formula	system	theory	remark	areal number density of film N to electrode Co contacts [per nm²]	shortest N(film)–Co(electrode) distance [angstrom]	average N(film)–Co(electrode) contact distance [angstrom]	areal number density of film Al to electrode Co contacts [per nm²]	shortest Al(film)–Co(electrode) distance [angstrom]	average Al(film)–Co(electrode) contact distance [angstrom]
zero-bias junction of w-AlN(0001) with Co-terminated CoSi2(001) on both sides	8 cation planes thick, fluorite-type CoSi2 strained to fit the film, abrupt single-domain model, at the interface that the polarization points away from	r²SCAN+rVV10	not checked against measurements; an electrode reconstructed	12.0	1.88	2.12	16.8	2.58	2.74
zero-bias junction of w-Al0.67Sc0.33N(0001) with Co-terminated CoAl(001) on both sides	8 cation planes thick, ordered alloy with zigzag chains of the rarer cation, CsCl-type CoAl strained to fit the film, abrupt single-domain model, at the interface that the polarization points toward	r²SCAN+rVV10	not checked against measurements	10.9	2.07	2.18	22.9	2.26	2.51